Relaxed structures from a DFT study of Mg on Si's site at the Si core of the basal 90° Shockley partial in SiC (P63mc)

They can include metastable forms and reference structures, such as a clean host or a free molecule. Learned potentials proposed many of the starting structures, and made any amorphous part.

The defect in the dipole's cell (C448MgSi447, charge -2), relaxed in r2SCAN:
896
Lattice="19.5304 -20.1947 -1.4829 17.7455 20.1947 1.5496 0 0 12.3107" pbc="T T T"
C 7.013 -2.979 -0.085
Si 5.336 -2.253 -0.105
C 19.107 -17.97 -0.038
Si 20.902 -17.345 -0.038
C 20.985 -15.451 -0.013
C 15.69 -15.426 -0.016
Si 17.461 -14.803 -0.01
Si 22.776 -14.824 -0.006
C 17.499 -12.909 0.012
C 22.815 -12.921 0.021
Si 15.735 -12.278 0.014
Si 21.041 -12.284 0.02
Si 26.389 -12.308 0.043
C 10.428 -10.416 0.025
C 15.735 -10.398 0.033
C 21.051 -10.392 0.04
C 26.399 -10.395 0.049
Si 13.962 -9.781 0.034
Si 19.272 -9.759 0.04
Si 24.62 -9.74 0.047
C 8.648 -7.952 0.006
C 29.979 -7.831 0.049
Si 10.42 -7.358 0.038
C 31.825 -5.321 0.026
Si 6.936 -4.853 -0.033
Si 28.18 -4.573 0.022
C 33.763 -2.813 -0.004
C 28.18 -2.61 -0.018
Si 31.992 -2.154 -0.021
C 13.939 -7.902 0.052
C 19.247 -7.865 0.061
C 24.616 -7.829 0.062
Si 15.695 -7.26 0.061
Si 21.022 -7.226 0.065
Si 26.403 -7.166 0.062
C 10.411 -5.509 0.062
C 15.64 -5.376 0.087
C 20.96 -5.339 0.089
C 26.389 -5.262 0.079
Si 12.138 -4.82 0.085
Si 17.39 -4.727 0.092
Si 22.735 -4.68 0.089
C 12.081 -2.935 0.133
C 17.269 -2.835 0.117
C 22.575 -2.793 0.141
Si 15.479 -2.22 0.126
Si 20.778 -2.188 0.129
Si 26.178 -2.082 0.121
C 20.558 -0.301 0.147
Si 18.764 0.322 0.134
Si 10.32 -2.408 0.156
C 15.249 -0.334 0.155
Si 13.425 0.278 0.199
Si 24.04 0.37 0.194
C 25.834 -0.206 0.309
C 9.896 -0.574 0.452
C 8.309 -0.558 1.1
C 29.62 -0.197 1.296
C 4.442 -2.875 1.446
Si 7.891 -2.391 1.441
Si 2.719 -2.213 1.448
C 2.936 -0.317 1.408
Si 4.761 0.294 1.362
Si 31.407 0.38 1.42
C 4.94 2.184 1.427
Si 6.778 2.77 1.436
Si 18.244 -17.334 1.504
C 23.658 -15.471 1.529
C 18.329 -15.442 1.525
Si 14.831 -14.781 1.527
Si 20.11 -14.812 1.53
C 14.856 -12.896 1.549
Si 7.767 -7.351 1.538
C 7.78 -5.495 1.521
C 31.012 -2.76 1.524
Si 34.682 -2.187 1.524
Si 29.205 -2.057 1.482
C 34.889 -0.292 1.486
Si 36.687 0.333 1.497
C 31.588 2.273 1.497
Si 33.358 2.878 1.509
Si 28.165 3.014 1.525
C 6.82 4.677 1.492
C 28.177 4.868 1.542
Si 29.946 5.446 1.538
C 12.208 9.776 1.548
Si 10.43 10.441 1.541
Si 15.777 10.407 1.549
C 15.804 12.308 1.527
C 21.101 12.284 1.533
Si 17.586 12.932 1.525
Si 22.872 12.887 1.534
Si 12.244 12.975 1.525
C 17.651 14.824 1.503
C 22.911 14.764 1.51
Si 14.106 15.485 1.501
Si 19.438 15.452 1.498
C 19.563 17.349 1.467
Si 17.818 17.995 1.467
C 20.151 -12.914 1.554
C 25.488 -12.944 1.575
Si 13.09 -12.276 1.551
Si 18.382 -12.283 1.555
Si 23.712 -12.29 1.565
C 13.087 -10.407 1.568
C 18.387 -10.395 1.575
C 23.725 -10.388 1.582
Si 11.312 -9.809 1.567
Si 16.613 -9.766 1.576
Si 21.943 -9.749 1.582
Si 27.291 -9.741 1.591
C 11.3 -7.946 1.577
C 16.585 -7.876 1.597
C 21.927 -7.848 1.601
C 27.299 -7.821 1.598
Si 13.053 -7.3 1.593
Si 18.351 -7.242 1.603
Si 23.71 -7.198 1.603
Si 29.082 -7.166 1.584
C 13.016 -5.425 1.62
C 18.288 -5.356 1.627
C 23.665 -5.303 1.624
C 29.099 -5.238 1.57
Si 9.543 -4.918 1.602
Si 14.75 -4.753 1.63
Si 20.051 -4.711 1.632
Si 30.927 -4.659 1.557
Si 25.451 -4.629 1.623
C 10.508 2.085 1.648
C 26.428 2.398 1.647
Si 12.302 2.77 1.648
Si 17.698 2.836 1.643
Si 22.985 2.876 1.649
C 12.235 4.672 1.604
C 17.611 4.727 1.614
C 22.916 4.766 1.616
Si 8.626 5.29 1.559
Si 14.02 5.332 1.604
Si 19.377 5.364 1.61
Si 24.659 5.435 1.603
C 8.636 7.22 1.553
C 13.991 7.239 1.578
C 19.337 7.259 1.585
C 24.639 7.307 1.582
C 29.954 7.319 1.559
Si 12.204 7.866 1.568
Si 17.558 7.879 1.579
Si 22.867 7.896 1.583
Si 28.178 7.918 1.564
C 17.551 9.771 1.556
C 22.856 9.769 1.564
Si 21.089 10.397 1.556
Si 26.397 10.379 1.567
C 9.557 -3.087 1.666
C 14.645 -2.86 1.663
C 19.913 -2.82 1.664
C 25.352 -2.734 1.693
Si 12.866 -2.261 1.682
Si 18.117 -2.202 1.661
Si 23.48 -2.158 1.668
C 17.909 -0.316 1.674
C 23.211 -0.274 1.727
Si 16.102 0.308 1.685
Si 21.415 0.336 1.685
C 15.933 2.202 1.652
C 21.243 2.232 1.65
C 12.573 -0.378 1.765
Si 10.704 0.186 1.891
Si 26.615 0.546 1.881
Si 7.493 0.208 2.747
Si 28.829 0.54 2.801
C 5.622 -0.359 2.873
C 19.107 -17.97 3.04
Si 20.902 -17.345 3.04
Si 6.936 -4.853 3.045
C 7.013 -2.979 2.993
Si 5.336 -2.253 2.973
Si 31.971 -2.154 3.049
C 32.242 -0.264 2.974
Si 2.076 0.322 2.956
Si 34.036 0.346 3.018
C 7.685 2.106 2.966
C 2.244 2.213 2.979
C 34.208 2.238 3.046
C 29.008 2.392 3.044
Si 4.056 2.828 2.974
Si 30.764 2.937 3.044
Si 5.93 5.336 3.032
C 14.986 14.839 3.042
C 20.294 14.808 3.042
Si 22.073 15.422 3.04
Si 16.784 15.465 3.038
C 16.91 17.363 3.013
C 20.985 -15.451 3.065
C 15.69 -15.426 3.062
Si 17.461 -14.803 3.067
Si 22.776 -14.824 3.072
C 17.499 -12.909 3.09
C 22.815 -12.921 3.098
Si 15.735 -12.279 3.091
Si 21.042 -12.284 3.097
Si 26.388 -12.31 3.121
C 10.428 -10.417 3.103
C 15.735 -10.398 3.111
C 21.051 -10.39 3.116
C 26.399 -10.397 3.127
Si 13.962 -9.781 3.111
Si 19.272 -9.758 3.118
Si 24.619 -9.74 3.125
C 8.648 -7.952 3.084
C 13.939 -7.902 3.13
C 19.248 -7.863 3.138
C 24.616 -7.827 3.14
C 29.978 -7.828 3.124
Si 10.42 -7.358 3.116
Si 15.695 -7.26 3.139
Si 21.023 -7.225 3.144
Si 26.402 -7.169 3.14
C 10.411 -5.508 3.14
C 31.822 -5.32 3.098
Si 28.182 -4.572 3.107
C 33.748 -2.812 3.065
C 28.178 -2.602 3.072
Si 9.544 2.694 3.138
C 9.527 4.627 3.117
C 14.933 4.71 3.149
C 25.541 4.835 3.141
C 30.812 4.815 3.072
Si 11.32 5.298 3.132
Si 16.708 5.353 3.146
Si 22.028 5.381 3.149
Si 27.298 5.461 3.093
C 11.31 7.219 3.109
C 16.67 7.252 3.121
C 21.993 7.27 3.124
C 27.293 7.326 3.101
Si 9.53 7.868 3.093
Si 14.884 7.873 3.114
Si 20.218 7.883 3.12
Si 25.518 7.912 3.115
C 9.538 9.786 3.08
C 14.884 9.771 3.092
C 20.207 9.768 3.099
C 25.511 9.775 3.107
Si 13.106 10.417 3.084
Si 18.439 10.403 3.091
Si 23.738 10.386 3.1
C 13.132 12.325 3.066
C 18.46 12.299 3.068
C 23.74 12.26 3.079
Si 14.922 12.944 3.063
Si 20.235 12.918 3.067
C 15.639 -5.377 3.164
C 20.964 -5.337 3.166
C 26.386 -5.255 3.153
Si 12.138 -4.82 3.163
Si 17.388 -4.727 3.17
Si 22.74 -4.685 3.173
C 12.081 -2.935 3.211
C 17.263 -2.836 3.195
C 22.609 -2.795 3.206
Si 10.32 -2.407 3.234
Si 15.476 -2.22 3.204
Si 20.786 -2.188 3.2
Si 26.221 -2.07 3.209
C 15.247 -0.334 3.232
C 20.567 -0.302 3.221
Si 18.767 0.321 3.21
C 13.242 2.17 3.2
C 18.6 2.216 3.186
C 23.863 2.264 3.196
Si 15.017 2.817 3.185
Si 20.356 2.849 3.184
Si 25.569 2.968 3.183
C 20.271 4.739 3.154
Si 13.425 0.278 3.277
Si 24.045 0.367 3.279
C 25.842 -0.209 3.385
C 9.896 -0.574 3.53
C 8.309 -0.558 4.178
C 29.622 -0.198 4.379
Si 4.761 0.294 4.44
C 4.442 -2.875 4.524
Si 7.891 -2.391 4.519
Si 2.719 -2.213 4.525
C 2.936 -0.317 4.486
Si 31.409 0.379 4.5
C 4.94 2.184 4.505
Si 6.778 2.77 4.514
C 19.565 17.349 4.544
Si 17.821 17.995 4.544
C 18.015 19.892 4.517
Si 18.245 -17.334 4.581
C 23.658 -15.471 4.606
C 18.329 -15.442 4.602
Si 14.83 -14.781 4.605
Si 20.11 -14.812 4.607
C 14.856 -12.896 4.627
C 20.151 -12.914 4.631
Si 13.09 -12.276 4.629
Si 18.382 -12.283 4.632
Si 23.712 -12.29 4.643
C 13.087 -10.407 4.646
Si 11.312 -9.809 4.644
Si 7.767 -7.352 4.616
C 7.78 -5.495 4.598
C 29.101 -5.241 4.645
Si 30.929 -4.661 4.634
C 31.014 -2.762 4.6
Si 34.683 -2.187 4.594
Si 29.208 -2.06 4.58
C 34.889 -0.292 4.561
Si 36.687 0.333 4.573
C 31.588 2.272 4.575
Si 33.358 2.878 4.587
Si 28.164 3.011 4.607
C 6.82 4.677 4.57
C 28.178 4.866 4.621
Si 8.626 5.29 4.637
Si 29.946 5.445 4.617
C 8.636 7.219 4.631
C 29.953 7.318 4.637
Si 12.203 7.865 4.646
Si 28.178 7.917 4.642
C 12.208 9.776 4.626
C 17.551 9.77 4.634
C 22.856 9.769 4.641
Si 10.43 10.441 4.618
Si 15.777 10.407 4.627
Si 21.089 10.397 4.634
Si 26.397 10.379 4.645
C 15.805 12.307 4.604
C 21.101 12.284 4.61
Si 17.587 12.931 4.602
Si 22.872 12.887 4.612
Si 12.244 12.975 4.601
C 17.652 14.823 4.58
C 22.911 14.764 4.588
Si 14.104 15.485 4.576
Si 19.439 15.452 4.576
C 25.488 -12.945 4.653
C 18.387 -10.395 4.652
C 23.725 -10.389 4.659
Si 16.613 -9.766 4.654
Si 21.943 -9.75 4.66
Si 27.292 -9.743 4.668
C 11.301 -7.946 4.655
C 16.585 -7.877 4.674
C 21.927 -7.849 4.679
C 27.3 -7.823 4.673
Si 13.053 -7.3 4.671
Si 18.351 -7.242 4.68
Si 23.709 -7.2 4.685
Si 29.082 -7.168 4.661
C 13.016 -5.425 4.698
C 18.289 -5.356 4.703
C 23.664 -5.305 4.706
Si 9.542 -4.918 4.68
Si 14.75 -4.753 4.708
Si 20.051 -4.711 4.71
Si 25.452 -4.634 4.708
C 9.557 -3.087 4.744
C 14.645 -2.86 4.742
C 19.915 -2.82 4.731
C 25.355 -2.738 4.72
Si 18.118 -2.203 4.733
C 17.911 -0.316 4.75
C 10.508 2.085 4.726
C 15.933 2.202 4.729
C 21.244 2.231 4.727
C 26.428 2.392 4.723
Si 12.302 2.77 4.725
Si 17.699 2.836 4.72
Si 22.986 2.875 4.73
C 12.235 4.672 4.682
C 17.611 4.726 4.69
C 22.916 4.765 4.691
Si 14.02 5.331 4.682
Si 19.378 5.364 4.688
Si 24.661 5.431 4.678
C 13.991 7.239 4.656
C 19.337 7.259 4.662
C 24.64 7.305 4.657
Si 17.558 7.879 4.657
Si 22.867 7.894 4.659
Si 12.865 -2.261 4.761
Si 23.483 -2.16 4.753
C 12.573 -0.378 4.843
C 23.213 -0.275 4.804
Si 16.103 0.308 4.762
Si 21.417 0.335 4.765
Si 10.704 0.186 4.969
Si 26.616 0.54 4.977
Si 7.493 0.208 5.824
Si 28.83 0.532 5.891
C 5.622 -0.359 5.95
C 32.249 -0.265 6.049
Si 2.076 0.322 6.033
C 7.685 2.106 6.044
C 19.107 -17.97 6.117
Si 20.902 -17.345 6.117
C 20.985 -15.451 6.142
C 15.69 -15.427 6.139
Si 17.461 -14.803 6.145
Si 22.776 -14.824 6.149
Si 6.936 -4.853 6.122
C 7.013 -2.979 6.071
C 33.765 -2.814 6.134
Si 5.336 -2.253 6.05
Si 31.995 -2.157 6.119
Si 34.038 0.346 6.095
C 2.244 2.213 6.056
C 34.209 2.238 6.123
C 29.008 2.388 6.123
Si 4.056 2.828 6.052
Si 30.763 2.935 6.123
Si 5.93 5.336 6.11
C 13.133 12.324 6.141
C 18.46 12.299 6.146
Si 14.923 12.944 6.139
Si 20.236 12.918 6.145
C 14.986 14.838 6.116
C 20.294 14.807 6.12
Si 22.073 15.422 6.117
Si 16.784 15.465 6.113
C 16.911 17.362 6.085
C 17.499 -12.909 6.167
C 22.815 -12.921 6.176
Si 15.735 -12.279 6.169
Si 21.041 -12.285 6.174
Si 26.389 -12.309 6.199
C 10.428 -10.417 6.18
C 15.735 -10.398 6.188
C 21.051 -10.393 6.193
C 26.4 -10.396 6.205
Si 13.962 -9.781 6.189
Si 19.272 -9.759 6.195
Si 24.619 -9.741 6.203
C 8.648 -7.952 6.161
C 13.939 -7.902 6.207
C 19.246 -7.865 6.215
C 24.615 -7.831 6.219
C 29.98 -7.834 6.198
Si 10.42 -7.359 6.194
Si 15.695 -7.26 6.216
Si 21.022 -7.227 6.222
Si 26.403 -7.17 6.218
C 10.411 -5.509 6.218
C 15.64 -5.376 6.242
C 20.96 -5.34 6.243
C 26.391 -5.269 6.226
C 31.827 -5.324 6.171
Si 12.138 -4.82 6.241
Si 17.39 -4.727 6.247
Si 28.183 -4.577 6.189
C 28.188 -2.613 6.155
Si 9.544 2.694 6.216
C 9.527 4.626 6.195
C 14.933 4.709 6.227
C 20.271 4.739 6.23
C 25.541 4.838 6.216
C 30.812 4.814 6.15
Si 11.32 5.298 6.21
Si 16.709 5.352 6.224
Si 22.028 5.384 6.225
Si 27.298 5.461 6.172
C 11.31 7.219 6.187
C 16.67 7.251 6.199
C 21.993 7.272 6.2
C 27.294 7.326 6.179
Si 9.53 7.868 6.17
Si 14.885 7.872 6.192
Si 20.219 7.883 6.198
Si 25.518 7.91 6.193
C 9.538 9.785 6.157
C 14.884 9.77 6.169
C 20.207 9.769 6.176
C 25.511 9.774 6.185
Si 13.106 10.416 6.161
Si 18.438 10.403 6.169
Si 23.738 10.385 6.177
C 23.74 12.26 6.157
Si 22.736 -4.683 6.256
C 12.081 -2.935 6.289
C 17.269 -2.835 6.273
C 22.582 -2.794 6.273
Si 10.32 -2.408 6.312
Si 15.479 -2.22 6.282
Si 20.783 -2.189 6.272
Si 26.186 -2.093 6.298
C 15.249 -0.334 6.31
C 20.564 -0.302 6.296
Si 18.767 0.321 6.287
C 13.242 2.17 6.277
C 18.599 2.216 6.262
C 23.861 2.267 6.275
Si 15.018 2.817 6.263
Si 20.355 2.849 6.261
Si 25.569 2.97 6.261
Si 13.425 0.278 6.354
Si 24.044 0.366 6.365
C 25.832 -0.216 6.467
C 9.896 -0.574 6.608
C 8.309 -0.558 7.255
C 29.633 -0.207 7.457
Si 4.761 0.294 7.518
C 4.441 -2.875 7.601
Si 7.891 -2.391 7.597
Si 2.718 -2.213 7.603
C 2.935 -0.318 7.563
C 34.889 -0.292 7.639
Si 31.41 0.377 7.578
C 4.94 2.184 7.582
Si 6.778 2.77 7.592
C 6.82 4.677 7.647
C 19.563 17.349 7.621
Si 17.818 17.995 7.621
C 18.013 19.892 7.595
Si 18.244 -17.335 7.659
C 23.658 -15.471 7.684
C 18.33 -15.442 7.68
Si 14.83 -14.782 7.682
Si 20.11 -14.812 7.685
C 14.857 -12.896 7.704
C 20.151 -12.914 7.708
C 25.488 -12.945 7.73
Si 13.091 -12.275 7.706
Si 18.382 -12.283 7.71
Si 23.713 -12.29 7.721
C 13.087 -10.407 7.723
C 18.387 -10.396 7.73
C 23.725 -10.389 7.737
Si 11.312 -9.809 7.722
Si 16.613 -9.766 7.731
Si 21.941 -9.753 7.738
Si 27.291 -9.738 7.748
C 11.301 -7.946 7.733
Si 7.767 -7.352 7.694
Si 13.053 -7.3 7.748
Si 29.085 -7.17 7.735
C 7.78 -5.495 7.676
C 29.112 -5.261 7.713
Si 30.936 -4.661 7.706
C 25.244 -2.814 7.673
C 31.067 -2.767 7.653
Si 34.681 -2.188 7.674
Si 29.265 -2.088 7.658
Si 36.686 0.332 7.651
C 31.589 2.271 7.653
Si 33.358 2.877 7.665
Si 28.159 3.011 7.684
C 28.179 4.868 7.698
Si 8.626 5.29 7.715
Si 29.945 5.445 7.695
C 8.636 7.219 7.709
C 13.992 7.238 7.734
C 19.338 7.259 7.74
C 24.641 7.304 7.735
C 29.954 7.319 7.715
Si 12.204 7.865 7.724
Si 17.558 7.879 7.734
Si 22.868 7.893 7.736
Si 28.179 7.917 7.719
C 12.209 9.775 7.703
C 17.551 9.771 7.712
C 22.856 9.768 7.719
Si 10.43 10.439 7.694
Si 15.777 10.407 7.704
Si 21.089 10.396 7.711
Si 26.397 10.378 7.722
C 15.804 12.308 7.682
C 21.101 12.284 7.688
Si 17.586 12.931 7.68
Si 22.872 12.886 7.69
Si 12.245 12.973 7.677
C 17.651 14.824 7.657
C 22.911 14.764 7.665
Si 14.107 15.484 7.65
Si 19.438 15.452 7.653
C 16.585 -7.877 7.752
C 21.921 -7.857 7.757
C 27.299 -7.818 7.754
Si 18.351 -7.242 7.758
Si 23.703 -7.206 7.764
C 13.017 -5.425 7.775
C 18.288 -5.356 7.781
C 23.648 -5.33 7.784
Si 9.542 -4.918 7.758
Si 14.751 -4.753 7.785
Si 20.052 -4.712 7.788
Si 25.428 -4.623 7.767
C 9.557 -3.087 7.822
C 14.647 -2.86 7.819
C 19.922 -2.82 7.813
Si 12.866 -2.261 7.838
Si 18.124 -2.202 7.813
Si 23.503 -2.174 7.815
C 17.912 -0.316 7.827
Si 16.105 0.308 7.839
Si 21.421 0.333 7.841
C 10.508 2.085 7.803
C 15.934 2.202 7.807
C 21.24 2.231 7.803
C 26.43 2.403 7.79
Si 12.303 2.77 7.803
Si 17.699 2.835 7.798
Si 22.979 2.884 7.806
C 12.236 4.672 7.759
C 17.612 4.726 7.768
C 22.913 4.772 7.766
Si 14.02 5.331 7.759
Si 19.379 5.364 7.765
Si 24.661 5.43 7.756
C 12.574 -0.378 7.92
C 23.207 -0.277 7.883
Si 10.705 0.186 8.047
Si 26.587 0.538 8.079
Si 7.493 0.208 8.902
C 5.622 -0.359 9.028
Si 28.815 0.52 8.957
C 7.013 -2.979 9.148
Si 5.336 -2.253 9.128
C 32.248 -0.266 9.13
Si 2.075 0.322 9.111
C 7.685 2.106 9.121
C 2.244 2.213 9.134
Si 4.056 2.828 9.129
C 19.107 -17.97 9.195
Si 20.902 -17.345 9.195
C 20.985 -15.451 9.22
C 15.69 -15.426 9.217
Si 17.461 -14.803 9.223
Si 22.776 -14.825 9.227
C 17.499 -12.909 9.245
Si 15.735 -12.279 9.247
C 8.648 -7.952 9.239
Si 6.936 -4.853 9.2
C 33.761 -2.814 9.221
C 28.431 -2.693 9.201
Si 31.988 -2.159 9.204
Si 34.038 0.345 9.174
C 34.209 2.238 9.201
C 29.003 2.384 9.201
Si 30.759 2.932 9.2
C 30.812 4.813 9.228
Si 5.93 5.336 9.188
Si 27.296 5.461 9.248
Si 9.53 7.87 9.248
C 9.538 9.788 9.235
C 14.883 9.771 9.247
Si 13.105 10.417 9.239
Si 18.438 10.404 9.247
C 13.131 12.326 9.22
C 18.46 12.3 9.223
C 23.74 12.26 9.234
Si 14.921 12.945 9.217
Si 20.235 12.918 9.222
C 14.984 14.839 9.195
C 20.293 14.808 9.198
Si 22.072 15.422 9.195
Si 16.783 15.465 9.192
C 16.909 17.362 9.165
C 22.815 -12.921 9.254
Si 21.041 -12.285 9.252
Si 26.389 -12.308 9.277
C 10.428 -10.416 9.258
C 15.735 -10.398 9.266
C 21.05 -10.394 9.272
C 26.4 -10.396 9.282
Si 13.962 -9.781 9.267
Si 19.272 -9.76 9.273
Si 24.621 -9.738 9.281
C 13.939 -7.902 9.285
C 19.245 -7.865 9.294
C 24.618 -7.829 9.296
C 29.978 -7.83 9.28
Si 10.42 -7.359 9.271
Si 15.695 -7.26 9.294
Si 21.021 -7.228 9.299
Si 26.402 -7.144 9.296
C 10.411 -5.508 9.295
C 15.64 -5.376 9.32
C 20.958 -5.341 9.321
C 31.824 -5.32 9.254
C 26.39 -5.23 9.309
Si 12.138 -4.82 9.318
Si 17.39 -4.727 9.325
Si 22.737 -4.691 9.328
Si 28.225 -4.558 9.255
C 18.599 2.216 9.341
Si 9.544 2.694 9.293
Si 15.018 2.817 9.34
Si 20.355 2.848 9.339
Si 25.563 2.957 9.338
C 9.527 4.627 9.273
C 14.933 4.71 9.305
C 20.271 4.739 9.309
C 25.54 4.834 9.295
Si 11.32 5.298 9.288
Si 16.709 5.352 9.302
Si 22.029 5.383 9.304
C 11.31 7.22 9.264
C 16.67 7.252 9.277
C 21.993 7.272 9.279
C 27.293 7.327 9.256
Si 14.885 7.873 9.269
Si 20.219 7.883 9.276
Si 25.518 7.91 9.27
C 20.207 9.769 9.254
C 25.511 9.774 9.262
Si 23.738 10.385 9.255
C 12.082 -2.935 9.366
C 17.269 -2.835 9.35
C 22.609 -2.801 9.36
Si 10.32 -2.408 9.39
Si 15.479 -2.22 9.359
Si 20.799 -2.19 9.355
Mg 26.318 -2.114 9.366
C 15.249 -0.334 9.387
C 20.565 -0.302 9.376
Si 13.426 0.278 9.432
Si 18.769 0.32 9.365
Si 24.033 0.392 9.445
C 13.242 2.17 9.355
C 23.836 2.292 9.351
C 25.778 -0.057 9.57
C 9.896 -0.574 9.685
C 8.309 -0.558 10.333
C 29.63 -0.204 10.533
C 2.935 -0.318 10.641
Si 4.761 0.294 10.595
Si 18.245 -17.334 10.737
C 4.441 -2.875 10.679
Si 7.891 -2.391 10.674
Si 2.718 -2.213 10.681
Si 29.259 -2.08 10.706
C 34.889 -0.292 10.719
Si 36.686 0.332 10.73
Si 31.408 0.377 10.655
C 4.94 2.184 10.66
C 31.589 2.271 10.73
Si 6.778 2.77 10.669
Si 33.358 2.877 10.742
C 6.82 4.677 10.725
C 17.65 14.824 10.735
C 22.91 14.764 10.743
Si 14.105 15.485 10.731
Si 19.438 15.452 10.731
C 19.562 17.349 10.699
Si 17.818 17.995 10.699
C 18.013 19.892 10.673
C 23.658 -15.471 10.762
C 18.329 -15.442 10.758
Si 14.831 -14.78 10.76
Si 20.11 -14.812 10.763
C 14.857 -12.896 10.782
C 20.151 -12.914 10.787
C 25.488 -12.944 10.808
Si 13.091 -12.275 10.784
Si 18.382 -12.283 10.788
Si 23.713 -12.29 10.798
C 13.087 -10.407 10.802
C 18.387 -10.396 10.808
C 23.725 -10.388 10.815
Si 11.312 -9.809 10.8
Si 16.613 -9.766 10.809
Si 21.941 -9.752 10.815
Si 27.291 -9.737 10.823
C 11.301 -7.946 10.81
C 16.585 -7.876 10.83
C 21.923 -7.855 10.834
C 27.299 -7.816 10.83
Si 7.767 -7.352 10.771
Si 13.053 -7.3 10.826
Si 18.351 -7.242 10.836
Si 23.704 -7.203 10.836
Si 29.084 -7.166 10.82
C 7.78 -5.495 10.754
C 29.11 -5.253 10.81
Si 9.543 -4.918 10.835
Si 30.934 -4.658 10.794
C 31.061 -2.763 10.778
Si 34.681 -2.187 10.756
Si 28.163 3.021 10.764
C 12.236 4.672 10.837
C 17.611 4.727 10.846
C 28.181 4.875 10.775
Si 8.626 5.29 10.792
Si 14.02 5.332 10.837
Si 19.378 5.364 10.843
Si 24.661 5.431 10.832
Si 29.947 5.448 10.771
C 8.636 7.22 10.786
C 13.991 7.239 10.811
C 19.338 7.259 10.818
C 24.64 7.305 10.813
C 29.955 7.321 10.792
Si 12.204 7.866 10.801
Si 17.558 7.879 10.812
Si 22.868 7.894 10.815
Si 28.179 7.917 10.796
C 12.208 9.776 10.781
C 17.551 9.771 10.789
C 22.856 9.768 10.797
Si 10.43 10.442 10.773
Si 15.776 10.408 10.782
Si 21.089 10.397 10.789
Si 26.397 10.378 10.8
C 15.803 12.309 10.76
C 21.101 12.284 10.766
Si 17.585 12.932 10.758
Si 22.872 12.886 10.768
Si 12.243 12.976 10.757
C 13.017 -5.425 10.853
C 18.288 -5.356 10.86
C 23.65 -5.323 10.857
Si 14.751 -4.753 10.863
Si 20.052 -4.711 10.865
Si 25.426 -4.606 10.876
C 9.557 -3.087 10.899
C 14.647 -2.86 10.896
C 19.922 -2.82 10.891
Si 12.866 -2.261 10.915
Si 18.123 -2.202 10.89
Si 23.49 -2.169 10.92
C 17.911 -0.315 10.906
Si 16.104 0.308 10.917
Si 21.413 0.333 10.923
C 10.508 2.085 10.881
C 15.933 2.202 10.885
C 21.238 2.232 10.885
C 26.431 2.434 10.899
Si 12.303 2.77 10.88
Si 17.699 2.836 10.875
Si 22.977 2.885 10.882
C 22.913 4.773 10.851
C 12.574 -0.378 10.998
C 23.192 -0.276 10.965
C 25.229 -2.797 11.054
Si 10.705 0.186 11.124
Si 26.585 0.57 11.104
Si 7.493 0.208 11.979
Si 28.816 0.537 12.023
C 5.622 -0.359 12.106
C 32.248 -0.264 12.21
Si 2.076 0.322 12.189
C 7.685 2.106 12.199
C 2.244 2.213 12.212
Si 4.056 2.828 12.207
C 16.909 17.363 12.245
Si 34.038 0.347 12.253
C 34.209 2.239 12.279
C 29.01 2.392 12.277
Si 30.764 2.936 12.276
C 30.813 4.815 12.305
Si 5.93 5.336 12.265
Si 27.297 5.464 12.325
C 11.31 7.22 12.342
C 27.294 7.328 12.335
Si 9.53 7.87 12.326
Si 14.884 7.873 12.347
Si 25.518 7.911 12.348
C 9.537 9.788 12.313
C 14.883 9.771 12.325
C 20.207 9.769 12.332
C 25.511 9.774 12.34
Si 13.105 10.418 12.317
Si 18.438 10.404 12.324
Si 23.738 10.385 12.332
C 13.131 12.326 12.299
C 18.46 12.3 12.301
C 23.74 12.26 12.312
Si 14.921 12.945 12.295
Si 20.235 12.918 12.3
C 14.984 14.84 12.275
C 20.293 14.808 12.275
Si 22.072 15.422 12.273
Si 16.783 15.465 12.27
C 13.242 2.17 12.433
C 18.597 2.217 12.42
C 23.861 2.271 12.427
Si 9.544 2.694 12.371
Si 15.018 2.817 12.418
Si 20.353 2.85 12.417
Si 25.566 2.982 12.419
C 9.527 4.627 12.35
C 14.933 4.71 12.382
C 20.271 4.74 12.388
C 25.538 4.847 12.379
Si 11.32 5.298 12.365
Si 16.709 5.353 12.379
Si 22.028 5.385 12.384
C 16.67 7.252 12.354
C 21.993 7.273 12.359
Si 20.218 7.884 12.354
C 18.013 19.892 13.751
